First-principles data

Nb2Rh9Zn (space group P4/mmm), neutral Rh vacancy (site 1 of 4), 48-atom cell, from the pure elements
functional: PET-OMat-S (machine-learned potential)
defect formation enthalpy ΔHf: 1.77 eV

Mo5Ir4Rh (space group P4/mmm, tetragonal), (110) surface plane, 5.8 Å thick layer
functional: r2SCAN
surface energy γ: 3.36 J m-2

Ti2Pd2Sn (space group R-3m), (0001) surface, 9.5 Å film
functional: WC
magnetization M: 0.07 μ_B/atom

Re3Ru (space group Imm2, orthorhombic), (100) surface plane, 5.5 Å thick layer
functional: r2SCAN
calculated Eg: 0.00 eV